HSE06 ΔSCF on r²SCAN geometries gives an O atom (neighbours Ga at 1.85 Å (which has 4 O), Ga at 1.86 Å (5 O), Zn at 2.00 Å (4 O); 1.65 Å from the defect) at an O vacancy (charge +2; the missing O was bonded to 2 Ga and 1 Zn; nearest metals Zn at 1.8 Å, Ga at 2.0 Å, Ga at 2.4 Å, Ga at 3.0 Å and Zn at 3.2 Å) in amorphous Ga-Zn oxide (Ga:Zn = 1:1) (remark: not checked against measurements; a learned potential made the glass; without the cell's charged background, about 0.2 eV higher per unit of positive charge) an oxygen 1s core-level binding energy minus its mean value in the film without defects of 0.34 eV.
rev-vdW-DF2 predicts that solid Co(tmeda)(C3H9SSi)2 (C3H9SSi has SMILES C[Si](C)(C)[S-]) (molecular crystal, space group C2/c, 6 formula units per primitive cell) has an average Co–S bond length of 2.223 Å, an average Co–N bond length of 2.113 Å, a closest approach of sulfur and hydrogen atoms in different molecules of 2.85 Å, a shortest intermolecular H···H distance of 2.17 Å and a closest approach of sulfur and carbon atoms in different molecules of 3.52 Å.
rev-vdW-DF2 predicts that cyclo[CH(O)CHCHCHCHCH] adsorbed on W(110) (remark: this method missed its lab check) has a ΔEf (vs. H₂O(g), CH₄(g), H₂(g)) of 3.80 eV.
rev-vdW-DF2 gives an ordered monolayer of the phosphonic acid C6H7O3P (R-PO(OH)2 → RPO3H* + H*, R = phenyl, H* on a surface anion) on hexagonal La₂O₃, clean (0001) surface (4.99 molecules/nm², 2 per cell) (remark: this kind of calculation missed its lab check; such changes were mostly too negative; protons moved, so the layer isn't quite the equation's product; includes a rearrangement of the surface) a vacuum level shift ΔE_vac on coating, excluding band bending of -0.41 eV.
rev-vdW-DF2 gives CH₄ on Si-precovered (15.6 nm⁻²), Si-terminated NbSi₂(10-12) (cell cross-section 1.53 nm^2) (remark: an adsorbed state may be short-lived; the layer has a lower arrangement that the search missed; the layer is metastable) a q_Bader(ads) of -0.03 e, an adsorbate-induced work function change of -0.03 eV and a highest harmonic vibrational frequency of the adsorbate of 3050 cm-1.
PBE0-D3(BJ)/SMD//B3LYP-D4 gives oxalic acid cleavage of the Ge-O bond in Ge(OH)₃-OGe(OH)₃, a cluster model of GeO₂, in aqueous solution (3 additional explicit water molecules, 1 M etchant, associative mechanism) (remark: this method missed its lab check) a Gibbs free energy barrier at 25 °C (largest rise from the reactants or any preceding minimum) of 49.3 kJ mol⁻¹ and a log10 of the reaction rate per bond in 1/s from the Eyring equation at 25 °C with 1 M etchant of 4.2.
r²SCAN-D4//ωB97X-D3(BJ) predicts that the gas-phase dissociation Ti(NCO)(NMe2)3 → Ti(NCO)(NMe2)2 + NMe2 (remark: not checked against measurements) has a 0 K bond dissociation energy of 3.38 eV.
optB88-vdW//rev-vdW-DF2 gives Ru(acac)2(CO)2 adsorbed on Ru(10-15) precovered with 5.9 NH per nm² (1.69 nm² cell, acac: acetylacetonate) (remark: the same calculation in rev-vdW-DF2 missed its lab check on clean surfaces; the search may have missed a lower arrangement of the layer) an E_ads (negative if bound) of -2.38 eV.
HISS predicts that substitutional osmium on the gallium site in zinc-blende GaP (overall spin moment 0 μB when the defect charge is +1, 1 μB when it is 0) has a mass-weighted lattice relaxation ΔQ between the +1 and 0 charge states of 2.12 amu^½ Å and a largest shift in atomic position between the relaxed +1 and 0 charge states of 0.13 Å.
PBEsol ΔSCF on r²SCAN geometries gives a pair made of fluorine at an interstitial site and substitutional calcium on the gallium site in wurtzite GaN (P6₃mc) (charge -2, atom: F with 5 Ga at 1.99 to 2.59 Å, 1 Ca at 2.08 Å and 6 N at 2.33 to 2.56 Å, part of the defect) (remark: such values missed their lab check, which had only other elements) a F 1s core-level binding energy shift relative to substitutional F on the N site in charge state +2 of -3.92 eV.
rev-vdW-DF2 gives the band of the Al-O stretch of OH bonded to two Al (one mode per cell) at the reacting site after the step O-H* + O-SiMe2(NMe2)* → (O)2SiMe2* + HNMe2 (earlier: SiMe2(NMe2)2 binds at O-H and loses NMe2 as HNMe2) on hydroxylated α-Al₂O₃(0001) surface with 15.3 bridging OH groups per nm² (supercell cross-section 1.4 nm²) (remark: not checked against measurements; the product may have lower forms; less sure, as it couples to atoms that were held) an absolute IR intensity A per cell (E-field perpendicular to the surface) of 17 km/mol.
HSE predicts that Zr on Si's site next to Zr on Si's site in α-quartz SiO2 (P3221) (charge -1, spin 1/2, about C1 symmetry, nucleus: Zr with 4 O at 1.97 to 1.99 Å, part of the defect and with the most spin) (remark: not checked against measurements; a lower, rearranged state exists) has a quadrupole interaction constant eQV_zz/h for zirconium-91 of 56.4 MHz and an EFG asymmetry parameter η of 0.79.
r²SCAN on HSE06 geometries predicts that substitutional strontium on the hafnium site in ordered Hf₀.₅Zr₀.₅O₂ (Pc) (polar orthorhombic phase, Hf and Zr in alternate (001) planes, charge -1, spin 1/2, about C1 symmetry, nucleus: Zr with 7 O at 2.01 to 2.35 Å, 2.1 Å from the atom with the most spin) (remark: this charge is never the stable one) has a quadrupole interaction constant eQV_zz/h for zirconium-91 of -13.4 MHz and a ∫(ρ↑ − ρ↓) dV over the atom's Voronoi cell of -0.011 electrons.
r²SCAN+rVV10 predicts that the removal of one surface atom as H2O(g) on fluorinated anatase TiO2(001), with 4.7 terminal F per nm², after adsorbing 6.2 HF per nm² (1.28 nm² cell) (remark: not checked against measurements; a rebuilt layer, which a real surface needn't reach; an upper bound) has an energy cost of removal at the easiest site found, with any ligands abstracted from the surface of 0.97 eV.
G0W0@ωB97X-D3(BJ)//ωB97X-D3(BJ) gives gaseous Bi(vinyl) (name: vinylbismuth) (remark: not checked against measurements) a binding energy of occupied level 1, counted from the highest, with levels of like energy grouped of 7.8 eV, a binding energy of occupied level 2, counted from the highest, with levels of like energy grouped of 8.1 eV, a binding energy of occupied level 3, counted from the highest, with levels of like energy grouped of 9.9 eV, a binding energy of occupied level 4, counted from the highest, with levels of like energy grouped of 10.2 eV, a binding energy of occupied level 5, counted from the highest, with levels of like energy grouped of 10.6 eV and a binding energy of occupied level 6, counted from the highest, with levels of like energy grouped of 13.9 eV.
r²SCAN molecular dynamics gives the recoil ejection of SiH3 from the surface of initially bare Si(111), with adatoms and rest atoms (2×2), then modified (added H: 15.6 per nm²) (3.928 eV center-of-mass recoil of SiH₃ along the outward normal, with its Si atom 0.73 Å below the highest atom and 1 Si-Si bond to the substrate, cell area 1.54 nm², T = 0 K, one trajectory) a Δz(SiH₃, t = 12.38 fs) of 0.58 Å, a Δz(SiH₃, t = 22.9 fs) of 1.01 Å, a Δz(SiH₃, t = 38.3 fs) of 1.51 Å, a Δz(SiH₃, t = 60.3 fs) of 2.01 Å and a Δz(SiH₃, t = 93.3 fs) of 2.51 Å.
r²SCAN+rVV10 gives the reaction SiH2Cl2(g) → SiH2Cl* + Cl* (dissociative adsorption; SiH2Cl goes to the Ge atom and Cl to the Ga atom) at the two atoms of one dimer (bare Ge and bare Ga) on otherwise H-covered Ge(001)-2×1 (2.56 nm² cell) a bond distance of the new Si-Ge bond in the product state of 2.38 Å and a bond distance of the new Cl-Ga bond in the product state of 2.19 Å.
r²SCAN gives substitutional chromium on the boron site in cubic BAs (overall spin moment 2 μB when the defect charge is +1, 3 μB when it is 0) (remark: may be a broken-symmetry spin state; such values missed their lab check) a ΔE_rel at q = +1, initial geometry q = 0 of 0.19 eV, a Huang–Rhys factor S for relaxation in charge state +1 from the geometry of charge state 0 of 12, an effective phonon frequency ħΩ for charge state +1 in the +1/0 configuration coordinate diagram of 16 meV, a ΔE_rel at q = 0, initial geometry q = +1 of 0.17 eV, a Huang–Rhys factor S for relaxation in charge state 0 from the geometry of charge state +1 of 11 and an effective phonon frequency ħΩ for charge state 0 in the +1/0 configuration coordinate diagram of 16 meV.
TASK gives a Ge vacancy with added H near the interface of pseudomorphic Si0.5Ge0.5 on Si(001) (3.5 Å into the Si0.5Ge0.5 from interface 1) (remark: one site in one model; shallow levels aren't counted) a stable defect charge at EF − EV = 0, with EV that of Si₀.₅Ge₀.₅ of 0.00 e and a lowest-energy charge state with the Fermi level at the Si₀.₅Ge₀.₅ CBM of -2 e.
rev-vdW-DF2 gives the reaction NiCl2* + Al* → AlCl* + NiCl* on Al/Ni-terminated NiAl(110) precovered with 12.8 Al per nm² (cell cross-section 0.94 nm^2) (remark: this method missed its lab check on clean surfaces' barriers; it may split as it lands; the surface itself rearranges; the barrier may be too low, as DFT didn't follow the whole path; a lower minimum lies just before the saddle; DFT didn't follow the whole path; the top lies below the separated reactants or products) an activation barrier with respect to the separately adsorbed reactants of -0.12 eV.
r²SCAN with half a core hole predicts that an O atom (neighbours Zn at 1.99 Å (which has 4 O), In at 2.03 Å (4 O), In at 2.09 Å (6 O)) in melt-quenched amorphous InGaZnO₄ (quench rate 270 K/ps) (pristine, quenched model 7, 1 eV broadening, energies calibrated against the measured ZnO peak) (remark: not checked against measurements; a learned potential made the glass) has a σ_peak (O K-edge absorption, 1st of 2 peaks) of 1.14 Mb and an O K-edge absorption cross section at the 2nd of 2 peaks of 0.98 Mb.
r²SCAN+rVV10 gives the ligand transfer F* + SOCl2 → Cl* + SOFCl, which hands Cl to a top Al atom (originally bonded to 4 F and 2 O) on amorphous AlOF (1.39 nm² cell) (remark: one site of one small amorphous model; the starting site has a lower form) a zero-point correction to the activation barrier from the adsorbed state of -0.03 eV, a ZPE(TS) − ZPE(separated reactants) of 0.02 eV, a ZPE correction to E_ads before reaction of 0.05 eV and a zero-point energy correction to the reaction energy, from separated reactants to separated products of 0.00 eV.
TASK predicts that a Ge vacancy near the SiO₂/Si₀.₅Ge₀.₅(001) interface (Si₀.₅Ge₀.₅ strained to Si) (d_int = 6.2 Å in Si₀.₅Ge₀.₅ (interface #2), 1NN shell: 2 Ge, 2 Si) (remark: one site in one model; not converged with the cell's size; the same calculation in HSE06 missed its lab check) has a disproportionation energy U_eff for 2 D^q → D^(q+1) + D^(q−1), q = 0 of 0.55 eV and a disproportionation energy U_eff for 2 D^q → D^(q+1) + D^(q−1), q = -1 of 0.25 eV.
HSE06+D3(BJ) predicts that an O vacancy decorated with 2 H atoms in the interfacial region of amorphous HfO₂ on monolayer WS₂ (1.1 Å into the a-HfO₂ from interface 1) (remark: one site in one model; the defect moves or rebonds away from this site; a lower structure may be missing; the passivant doesn't stay bonded at the defect; not checked against measurements) has a binding energy (positive if bound) relative to 2 separate atoms of interstitial H 5.6 Å into the amorphous HfO2 (Fermi level at the VBM of monolayer WS2) of -1.08 eV and a binding energy (positive if bound) relative to 2 separate atoms of interstitial H 5.6 Å into the amorphous HfO2 (Fermi level at mid-gap of monolayer WS2) of -1.08 eV.
DD-PBE0 on HSE06 geometries gives substitutional lithium on the gallium site in beta-Ga₂O₃ (charge +1, spin 3/2, on the Ga site with 4 O at a mean 1.84 Å, about Cs symmetry, nucleus: Ga with 6 O at 1.93 to 2.06 Å, 4.39 Å from the atom with the most spin, mean of 2 alike) (remark: the ground state is unsure) a ∫(ρ↑ − ρ↓) dV over the atom's Voronoi cell of -0.006 electrons.
r²SCAN with HSE06 band edges + a hydrogenic model with r²SCAN's band mass predicts that I on S's site in zinc-blende ZnS (F-43m) (remark: the host's gap may be too narrow; this method missed its lab check) has a transition level ε(+/0) measured from the VBM of 3.34 eV and a donor ionization energy (+/0) of 0.04 eV. As measured, ZnS (phase not stated) has a defect level below the conduction band of 0.14 eV (for I, donor).
HSE gives a Si dangling bond (backed by three O) with added F near the interface of nitrided SiO2 on Si0.75Ge0.25(110) strained to Si (6.1 Å into the a-SiO₂ from interface 1) (remark: one site in one model; shallow levels aren't counted; a lower structure may be missing) a thermodynamically stable charge state for all Fermi levels in the Si₀.₇₅Ge₀.₂₅ gap of 0.00 e.
transition-state theory on r²SCAN+rVV10 gives the etch step SF6(g) → 3 F (each on 1 Ni) + SF3 (near the surface, with no covalent bond to it), where the SF3 is held as a cation (SF6 breaking its S-F bond) on bare Ni(111) (0.83 nm² cell) (remark: not checked against measurements) a base-10 logarithm of the forward rate per unoccupied site in s⁻¹, from the gas at 1 Torr, 25 °C of 3.0, a base-10 logarithm of the forward rate per unoccupied site in s⁻¹, from the gas at 1 Torr, 250 °C of 3.4, a base-10 logarithm of the forward rate per unoccupied site in s⁻¹, from the gas at 1 Torr, 600 °C of 3.9, a log10 of the surface reaction rate constant in s⁻¹ at 25 °C, from the adsorbed state of 9.0, a log10 of the surface reaction rate constant in s⁻¹ at 250 °C, from the adsorbed state of 11.0 and a log10 of the surface reaction rate constant in s⁻¹ at 600 °C, from the adsorbed state of 12.1.
transition-state theory on PBEsol with r²SCAN+rVV10's prefactor gives an Os monomer on Rh(100) (remark: the same calculation in r2SCAN+rVV10 missed its lab check on barriers) a per-path rate constant for hopping in the lowest-barrier direction at 25 °C of 4.1e-13 s⁻¹, a per-path rate constant for hopping in the lowest-barrier direction at 100 °C of 3.9e-08 s⁻¹, a per-path rate constant for hopping in the lowest-barrier direction at 250 °C of 0.019 s⁻¹ and a per-path rate constant for hopping in the lowest-barrier direction at 400 °C of 27 s⁻¹.
r²SCAN gives an O atom (bonded to 2 In and 1 Ga; 3.56 Å from the defect) at an O vacancy (charge 0; the missing O was bonded to 3 In and 1 Zn; nearest metals In at 1.8 Å, In at 2.1 Å, Zn at 2.4 Å, In at 2.4 Å and Ga at 2.9 Å) in amorphous InGaZnO_x (In/Ga/Zn molar ratio 3/1/1) (remark: such values missed their lab check; a learned potential made the glass) a NQCC C_Q for ¹⁷O of 5.55 MHz and an EFG asymmetry parameter η of 0.15.
RPBE on r²SCAN geometries predicts that W migration by the vacancy mechanism in IrSi (Pnma) (on Ir's site, paired with a vacancy of Ir, axes b < a < c) (remark: not checked against measurements) has an Eb(solute–vacancy), with Eb > 0 for attraction of 0.09 eV.
harmonic transition-state theory on RPBE//rev-vdW-DF2 gives CH₃CH₂I(ad) → CH₂CH₂I(ad) + H(ad) on Mo(110) with toluene precoverage 1.1 nm⁻² (cell cross-section 1.75 nm^2) (remark: an adsorbed state may be short-lived; the path may rise further; only an estimate, as no saddle converged; further bonds break past the saddle) a lg(k_rev/s⁻¹) at 300 °C, site-normalised, unit coverages of 12.6.